{"formula": "SnGe4", "sg": "C2/m", "xc": "GGA-PBEsol", "density of states within about 0.4 eV of the Fermi energy [states/eV per atom]": 0.071}
{"formula": "TaSi5Ge6", "sg": "P-4m2", "xc": "GGA-PBE", "density of states within about 0.4 eV of the Fermi energy [states/eV per atom]": 0.323}
{"formula": "Mg4Ag3Au", "sg": "Im-3m", "xc": "PBE+D4", "density of states within about 0.4 eV of the Fermi energy [states/eV per atom]": 0.273, "formation energy referenced to the Pm-3m phases of MgAu and MgAg [meV/atom]": -4.098}
{"formula": "Si2CGe", "sg": "R3m", "xc": "GFN1-xTB (tight binding)", "density of states within about 0.4 eV of the Fermi energy [states/eV per atom]": 0.163}
{"formula": "Sr5Sb3O12", "sg": "P-1", "xc": "GGA-PBEsol", "density of states within about 0.4 eV of the Fermi energy [states/eV per atom]": 0.100}
{"formula": "titanium disilicide", "sg": "C2/c", "case": "As substituting for Si (As(Si)) (12-fold site), substituted fraction x = 1/20", "xc": "GGA-PBEsol", "density of states within about 0.4 eV of the Fermi energy [states/eV per atom]": 0.318}
{"formula": "Ba2CuHgS4", "sg": "P4/mmm", "case": "neutral Hg-on-S antisite (5-fold site), 32-atom cell", "xc": "r²SCAN", "remark": "doubtful", "density of states within about 0.4 eV of the Fermi energy [states/eV per atom]": 0.137}
{"formula": "NiSi2", "sg": "Fm-3m", "case": "Mn substituting for Ni, 1 in 8", "xc": "GGA-PBE", "density of states within about 0.4 eV of the Fermi energy [states/eV per atom]": 0.259}
{"formula": "In2NAs", "sg": "P3m1", "case": "C substituting for N (C(N)), substituted fraction x = 1/9", "xc": "r²SCAN", "density of states within about 0.4 eV of the Fermi energy [states/eV per atom]": 0.149}
{"formula": "TaNb2P3", "sg": "P-6m2", "case": "neutral P vacancy (next to 6 Nb), 24-atom cell", "xc": "optB88-vdW", "density of states within about 0.4 eV of the Fermi energy [states/eV per atom]": 0.431}
{"formula": "TaNbS4", "sg": "P-6m2", "xc": "PBE+D3(BJ)", "remark": "doubtful", "density of states within about 0.4 eV of the Fermi energy [states/eV per atom]": 0.647}
{"formula": "Cd2SSe", "sg": "R-3m", "case": "neutral Se-on-S antisite (Se(S)), calculated in a cell of 28 atoms", "xc": "GGA-PBE", "density of states within about 0.4 eV of the Fermi energy [states/eV per atom]": 0.121}
{"formula": "RbKW2O6", "sg": "Fm-3m", "xc": "GGA-PBEsol", "density of states within about 0.4 eV of the Fermi energy [states/eV per atom]": 0.200, "Hill-averaged shear modulus GH [GPa]": 134.3, "VRH-averaged elastic modulus E [GPa]": 334.6, "maximum zone-centre vibrational frequency of the computational cell [cm⁻¹]": 805.1, "Poisson's ratio νH in the Hill approximation": 0.245, "aggregate compressional wave velocity VP [km s⁻¹]": 7.051}
{"formula": "Nb2SC MAX phase", "sg": "P6_3/mmc", "xc": "GGA-PBE", "density of states within about 0.4 eV of the Fermi energy [states/eV per atom]": 0.442}
{"formula": "TaNbVN3", "sg": "Amm2", "xc": "BLYP", "density of states within about 0.4 eV of the Fermi energy [states/eV per atom]": 0.164}
{"formula": "HfZrTi2Si8", "sg": "C2", "case": "As substituting for Si (As(Si)) (site 4 of 6), substituted fraction x = 1/24", "xc": "r2SCAN+SOC", "density of states within about 0.4 eV of the Fermi energy [states/eV per atom]": 0.285}